According to r²SCAN, Pd2Si (P-62m) (Fe2P-type structure, in tension along [10-10], other stresses relaxed) (remark: past the first instability in r2SCAN) has a true stress σ at a tensile strain of 20% of 11.8 GPa, a true stress σ at a tensile strain of 22.5% of 12.1 GPa, a true stress σ at a tensile strain of 25% of 12.1 GPa, a true stress σ at a tensile strain of 27.5% of 12.1 GPa, a true stress σ at a tensile strain of 30% of 12.1 GPa and a true stress σ at a tensile strain of 32.5% of 12.3 GPa.

According to PBEsol, Rh2Si (Pnma) (Co2Si-type structure, axes b < a < c, in tension along [010], other stresses relaxed) (remark: past the first instability in r2SCAN) has a true stress σ at a tensile strain of 12.5% of 20.0 GPa, a true stress σ at a tensile strain of 15% of 21.6 GPa, a true stress σ at a tensile strain of 15.7% of 21.6 GPa, a true stress σ at a tensile strain of 16.2% of 21.6 GPa, a true stress σ at a tensile strain of 16.9% of 21.1 GPa and a true stress σ at a tensile strain of 17.5% of 18.6 GPa.

According to PBEsol, lithium fluoride (Fm-3m, cubic) (under [111] uniaxial tensile stress) (remark: past the first instability in r2SCAN) has a true stress σ at a tensile strain of 47.5% of 36.1 GPa, a true stress σ at a tensile strain of 50% of 36.1 GPa, a true stress σ at a tensile strain of 52.5% of 36.0 GPa, a true stress σ at a tensile strain of 55% of 35.7 GPa, a true stress σ at a tensile strain of 57.5% of 35.4 GPa and a true stress σ at a tensile strain of 60% of 34.9 GPa.

At the RPBE level, hafnium diboride (P6/mmm, hexagonal) (AlB<sub>2</sub> structure, under uniaxial tensile stress along [2-1-10]) shows a true stress σ at a tensile strain of 1% of 5.27 GPa, a true stress σ at a tensile strain of 2.5% of 12.6 GPa, a true stress σ at a tensile strain of 5% of 23.4 GPa, a true stress σ at a tensile strain of 7.5% of 32.4 GPa and a true stress σ at a tensile strain of 10% of 39.8 GPa.

According to RPBE, dititanium nitride (P4<sub>2</sub>/mnm, tetragonal) (anti-rutile-type structure, in tension along [100], other stresses relaxed) has a true stress σ at a tensile strain of 30% of 25.5 GPa, a true stress σ at a tensile strain of 32.5% of 25.5 GPa, a true stress σ at a tensile strain of 35% of 25.4 GPa, a true stress σ at a tensile strain of 37.5% of 25.1 GPa and a true stress σ at a tensile strain of 40% of 24.8 GPa.

According to PBEsol, vanadium(IV) carbide (Fm-3m, cubic) (under [100] uniaxial tensile stress) has a true stress σ at a tensile strain of 1% of 6.19 GPa and a true stress σ at a tensile strain of 2.5% of 14.3 GPa.

According to PBEsol, tungsten monocarbide (P-6m2, hexagonal) (WC prototype, tensile loading in the [2-1-10] direction at a fixed negative pressure of magnitude 2 GPa, other stresses relaxed, stress and strain referenced to the hydrostatic state) has a true stress σ at a tensile strain of 1% of 6.02 GPa, a true stress σ at a tensile strain of 2.5% of 14.4 GPa, a true stress σ at a tensile strain of 5% of 26.4 GPa, a true stress σ at a tensile strain of 7.5% of 36.7 GPa, a true stress σ at a tensile strain of 10% of 45.4 GPa and a true stress σ at a tensile strain of 12.5% of 52.1 GPa.

At the RPBE level, tin(IV) oxide (P4<sub>2</sub>/mnm, tetragonal) (rutile-type structure, uniaxial tension along [100], other stresses relaxed) (remark: past the first instability in r2SCAN) shows a true stress σ at a tensile strain of 25% of 18.2 GPa, a true stress σ at a tensile strain of 27.5% of 17.9 GPa and a true stress σ at a tensile strain of 30% of 17.3 GPa.